{"compound": "amorphous indium-zinc oxide (1:2 In:Zn)", "system": "Zn atom (neighbours O at 1.90, 1.91 and 1.96 Å; H at 1.71 Å; nearest metal Zn at 2.88 Å; 1.71 Å from the defect) at an O vacancy holding one H (charge -1; as H on metal; the missing O was bonded to 3 In and 2 Zn; nearest metals In at 1.8 Å, Zn at 2.1 Å, In at 2.3 Å, In at 2.8 Å and Zn at 2.9 Å)", "method": "LAK on r2SCAN geometries", "remark": "such values missed their lab check; a learned potential made the glass; it may ionize in a larger cell; metals trap two of the electrons, and in HSE06 such forms are almost never as stable as charge +1", "⁶⁷Zn quadrupolar coupling constant C_Q [MHz]": 14.5, "electric-field-gradient (EFG) asymmetry η": 0.56}
{"compound": "amorphous In-Ga-Zn oxide (In:Ga:Zn = 2:1:3)", "system": "O atom (bonded to 1 Ga and 2 Zn at 1.80 to 1.92 Å), defect-free, quenched sample 7", "method": "r2SCAN with semicore states", "remark": "such values missed their lab check; a learned potential made the glass", "¹⁷O QCC (C_Q) [MHz]": 5.19}
{"compound": "CuBr(110)", "system": "reaction Cu(PMe3)* + PMe3(g) → Cu(PMe3)2* at a top Cu atom (originally bonded to 3 Br), 1.78 nm² cell", "method": "RPBE//r2SCAN+rVV10", "remark": "not checked against measurements; a state may be metastable; the whole slab distorted, so it may not be the real surface", "reaction energy of the ligand's uptake [eV]": -0.27}
{"compound": "tetragonal ordered In₀.₅Al₀.₅P", "space_group": "P-4m2", "system": "Re(In)", "method": "DFT-r2SCAN", "net atomic charge of Re from Bader analysis, defect charge state +2 [e]": 0.74, "net atomic charge of Re from Bader analysis, defect charge state +1 [e]": 0.66, "net atomic charge of Re from Bader analysis, defect charge state 0 [e]": 0.57, "net atomic charge of Re from Bader analysis, defect charge state -1 [e]": 0.47}
{"compound": "OH-terminated α-cristobalite SiO₂(101), 4.9 single SiOH/nm²", "system": "reaction O-SiH2(NEt2)* + O3 → O-SiH2(NEtCHMe-OOOH)* (oxidant's insertion; following O-H* + SiH2(NEt2)2 → O-SiH2(NEt2)* + HNEt2; the grafted Si is bonded to one O of the surface), A = 1.63 nm² per surface cell", "method": "HSE06-D3(BJ)//r2SCAN+rVV10 with a ωB97M-V cluster correction", "remark": "not checked against measurements; one determinant describes ozone poorly; other bonds change too", "forward barrier from an intermediate state [eV]": 0.37}
{"compound": "[Cu(Me-amd)]2 + O₂ thermal ALD process for Cu on Cu(111)", "system": "doses: 10 Pa for 2 s then 100 Pa for 10 s, with 5 s purges, Me-amd: N,N'-dimethylacetamidinate", "method": "a mean-field microkinetic model on RPBE//rev-vdW-DF2 (worse than guessing on published processes)", "remark": "this model missed its lab check; the growth of metal is probably false, as such processes give oxides; the precursor already loosens a ligand as it lands; the model has no sink for the precursor's carbon, so any that stays limits growth; saturation is unsure, as dense layers rebuild the surface; unlimited, CVD-like growth from an endless supply of gas", "net areal density of Cu atoms added per cycle at 400 °C [atoms/nm²]": 0.17}
{"compound": "bromellite (beryllia)", "system": "B(Be), overall spin moment 1 μB when the defect charge is -2, 0 μB when it is -3, metastable arrangement when it is -2", "method": "DD-r2SCAN", "remark": "one charge is never the lowest (negative U); one vibration describes it poorly; such values missed their lab check", "HR factor, q = -2, starting at the q = -3 geometry": 36, "effective phonon energy ħΩ in charge state -2, along the -2/-3 configuration coordinate [meV]": 67, "HR factor, q = -3, starting at the q = -2 geometry": 34, "effective phonon energy ħΩ in charge state -3, along the -2/-3 configuration coordinate [meV]": 72, "full width at half maximum of the emission band at 0 K for hole capture at charge -3 [eV]": 0.74}
{"compound": "W(CH₃)₆(ads) → W(CH₃)₅(ads) + CH₃(ads) on Si-terminated WSi₂(112) (tetragonal phase) precovered with 14.5×10¹⁴ Si atoms/cm²", "system": "in-plane cell area 1.24 nm²", "method": "rev-vdW-DF2", "remark": "this method missed its lab check on clean surfaces' barriers; an adsorbed state may be short-lived; the search may have missed a lower arrangement of the layer", "reaction barrier measured from the adsorbed reactant [eV]": 0.71}
{"compound": "one H atom on suspended monolayer hexagonal BN with a tetravacancy of one B and its three bonded neighbours", "system": "at its landing spot on the sheet", "method": "r2SCAN+rVV10", "maximum guest harmonic frequency in the rigid-sheet approximation [cm⁻¹]": 2338, "frozen-sheet ν̃_harm of the 2nd highest guest mode [cm⁻¹]": 1025, "guest harmonic frequency ω (mode 3 in descending order, sheet held stationary) [cm⁻¹]": 653}
{"compound": "substitutional Si on the C site near the SiO₂/4H-SiC(11-20) interface", "system": "6.8 Å into the 4H-SiC from interface 1, at a site bonded to 4 Si, Fermi level at the VBM of 4H-SiC, against Si and graphite", "method": "DFT-HSE06", "remark": "one site in one model; not checked against measurements", "defect formation energy E_f for q = +2 [eV]": 4.08, "defect formation energy E_f for q = +1 [eV]": 3.86, "defect formation energy E_f for q = 0 [eV]": 4.12}
{"compound": "In solute at the Σ5(210)[001] STGB in fcc Ir", "system": "A = 0.83 nm² per solute", "method": "DFT-PBEsol", "remark": "the same calculation in r2SCAN missed its lab check", "segregation energy at the most stable site, relative to a substitutional site in bulk Ir (negative = favorable segregation) [eV]": -1.18}
{"compound": "initially clean Ag(111) after adsorption of 4.6 H atoms per nm²", "system": "removal of one surface atom as AgH(g), surface area of 0.86 nm² per cell", "method": "r2SCAN+rVV10", "remark": "not checked against measurements; an upper bound", "energy of removal at the most favourable site found, using surface ligands where any are needed [eV]": 3.50}
{"compound": "amorphous indium-zinc oxide (2:1 In:Zn)", "system": "12 non-hydroxyl O atoms (those within 4 Å of the defect) at two interstitial H from a split H2 (charge 0; as one H on metal and a hydroxyl; the metals nearest to either H are Zn at 1.7 Å, In at 2.1 Å, In at 2.6 Å, In at 2.8 Å and In at 2.9 Å)", "method": "DFT-r2SCAN", "remark": "not checked against measurements; a learned potential made the glass", "initial-state ⟨E_B(defect) − E_B(no defect)⟩ for the O 1s level of the same atoms [eV]": 0.05}
{"compound": "CF2 adsorbed on bare Nb(110)", "system": "coverage 0.81 per nm², reacted: split into CF (on Nb) and F (on Nb), 1 C-F bond opened", "method": "r2SCAN+rVV10", "remark": "this method missed its lab check; other products may be lower", "E_ads for reactive adsorption from the gas phase (negative if exothermic) [eV]": -5.85}
{"compound": "Ni(iPr-amd)2 adsorbed on Ni/Si-terminated NiSi(111) precovered with 3.9 CH3 per nm²", "system": "1.54 nm² cell, iPr-amd: N,N'-diisopropylacetamidinate", "method": "r2SCAN+rVV10//rev-vdW-DF2", "remark": "the same calculation in rev-vdW-DF2 missed its lab check on clean surfaces; an adsorbed state may be short-lived", "adsorbate binding energy (negative = attractive) [eV]": -1.17}
{"compound": "cubic indium(III) oxide", "system": "Sn(In)-V(In), In sites: CN = 6 to O, d_avg = 2.18 Å, and CN = 6 to O, d_avg = 2.19 Å, M = 1 μB (q = +1), 0 μB (q = 0)", "method": "DFT-r2SCAN", "remark": "one charge is never the lowest (negative U); a lower electronic state was found; such barriers missed their lab check, and real ones can be far lower", "height of the crossing point above the initial-state minimum in the configuration coordinate diagram, electron capture at q = +1 [eV]": 0.10, "ΔE_b for e⁻ capture (Marcus), initial charge state +1 [eV]": 0.06}